Simulation summary

formula	space group	system	method	remark	result
monoclinic ZrO2	P21/c	Mg on Zr's site next to interstitial H, charge 0, spin 1/2, about C1 symmetry, nucleus: Zr with 7 O at 2.05 to 2.31 Å, 2.12 Å from the atom with the most spin	DD-PBE0 on HSE06 geometries	this charge is never the stable one	C_Q(⁹¹Zr) -21.9 MHz; N↑ − N↓ in the atom's Voronoi cell -0.009 electrons
ordered Hf₀.₅Zr₀.₅O₂	Pc	complex formed by tungsten substituting for hafnium and lanthanum substituting for zirconium, polar orthorhombic phase, Hf and Zr in alternate (001) planes, charge -1, spin 1, about C1 symmetry, nucleus: Zr with 7 O at 2.04 to 2.25 Å, 3.43 Å from the atom with the most spin	r2SCAN on HSE06 geometries	not checked against measurements; the sign means little, as η is near 1	C_Q(⁹¹Zr) 14.9 MHz